## ordered SiSe0.5S0.5 in P1
TPSSh results
remark: doubtful: it includes the strain energy of another functional's geometry
excess enthalpy over a mechanical mixture of Cmc21 SiSe and Cmc21 SiS: 0.362 meV per atom